Simulation summary

tetragonal AuAsO4 (I-4) by GGA-PBEsol -> polycrystalline shear modulus in the Voigt-Reuss-Hill approximation 32.04 GPa, polycrystalline Young's modulus (Hill) 79.58 GPa, stiffness matrix element C11 173.0 GPa, stiffness matrix element C12 -32.64 GPa, stiffness matrix element C13 37.75 GPa, stiffness matrix element C33 54.44 GPa
monoclinic Ti6N5 (C2/m), neutral vacant nitrogen site (site 2 of 3), 33-atom cell by r²SCAN -> DOS within ~0.4 eV of EF 0.448 states/eV per atom